DFT results

* CoSi2 (Fm-3m), Cd on Co's site, rich limits set by the pure elements or spontaneous vacancies, ignoring other compounds: optB86b-vdW on r²SCAN geometries (remark: not checked against measurements) solution energy (Co-rich, Cd from bulk Cd) 3.89 eV, solution energy (Si-rich, Cd from bulk Cd) 2.55 eV
* Tl atom dissolved interstitially in amorphous Al2O3, charge state +3, E_F at midgap, averaged over the lowest-energy site of each cell: DD-PBE0 on r²SCAN geometries (remark: not checked against measurements; a learned potential made the glass) solution energy (against a free Tl atom) 1.82 eV
* Ta2N (P-31m), interstitial Cr: optB86b-vdW on r²SCAN geometries (remark: not checked against measurements; it pushes an atom of N off its site) solution energy (against bulk Cr) 6.06 eV
* TaN (P-62m), Ga on N's site: DFT-r2SCAN (remark: not checked against measurements; may not be converged with the cell's size) solution energy (against bulk Ga and N2) 7.92 eV
* nickel monosilicide (Pnma, #62), carbon trapped by the silicon vacancy, C–Ni coordination number 5, E_f(V_Si) included, reference states: diamond and elemental Si: DFT-r2SCAN (remark: not checked against measurements) solution energy (without zero-point energy) 3.34 eV
* Y atom dissolved interstitially in amorphous TiO2, charge state +3, E_F at midgap, averaged over the lowest-energy site of each cell: DFT-r2SCAN (remark: not checked against measurements; a learned potential made the glass; the glass settled further in some cells) solution energy (against bulk Y) -9.49 eV, solution energy (against a free Y atom) -13.60 eV
* tantalum hemicarbide (P-3m1, #164), point defect Pt_C: DFT-r2SCAN (remark: not checked against measurements) solution energy (against bulk Pt and diamond) 6.61 eV
* molybdenum phosphide (P-6m2, #187), point defect Au_Mo: RPBE on r²SCAN geometries (remark: not checked against measurements) solution energy (against bulk Au and bulk Mo) 3.46 eV
* iridium oxide (P4_2/mnm, #136), point defect Ta_Ir, chemical potentials bounded by the elemental phases or spontaneous vacancy formation, competing compounds not considered: RPBE on r²SCAN geometries (remark: not checked against measurements) solution energy (Ir-rich, Ta from bulk Ta) -5.94 eV, solution energy (O-rich, Ta from bulk Ta) -7.76 eV
* an extra Ni atom in organosilicate glass (SiCOH) with CH2 as a quarter of its bridges, charge -1, Fermi level at mid-gap, mean over cells' lowest sites: r²SCAN+rVV10 on r²SCAN geometries (remark: not checked against measurements; the glass is a bond-switching model) solution energy (against bulk Ni) 4.14 eV, solution energy (against a free Ni atom) -0.71 eV
* TiB₂ (titanium boride) (P6/mmm), Zn at the B position: RPBE on r²SCAN geometries (remark: not checked against measurements; may not be converged with the cell's size) solution energy (against bulk Zn and bulk B) 4.16 eV
* Mo3Al (Pm-3n, #223), point defect Be_Al, chemical potentials bounded by the elemental phases or spontaneous vacancy formation, competing compounds not considered: optB86b-vdW on r²SCAN geometries (remark: not checked against measurements) solution energy (Mo-rich, Be from bulk Be) -0.07 eV, solution energy (Al-rich, Be from bulk Be) 0.84 eV
* VN (P-6m2), Os on V's site: DFT-r2SCAN (remark: not checked against measurements) solution energy (against bulk Os and bulk V) 3.91 eV
* Ti atom dissolved interstitially in amorphous Al3O3N, charge state +2, E_F at midgap, averaged over the lowest-energy site of each cell: HSE06 on r²SCAN geometries (remark: not checked against measurements; a learned potential made the glass) solution energy (against a free Ti atom) -4.91 eV
* Ag atom dissolved interstitially in amorphous Ga2O3, charge state +1, E_F at midgap, averaged over the lowest-energy site of each cell: r²SCAN+rVV10 on r²SCAN geometries (remark: not checked against measurements; a learned potential made the glass) solution energy (against bulk Ag) -0.18 eV, solution energy (against a free Ag atom) -3.35 eV
* WSi2 (I4/mmm), Sb on Si's site, rich limits set by the pure elements or spontaneous vacancies, ignoring other compounds: PBEsol on r²SCAN geometries (remark: not checked against measurements; may not be converged with the cell's size) solution energy (W-rich, Sb from bulk Sb) 2.00 eV, solution energy (Si-rich, Sb from bulk Sb) 2.67 eV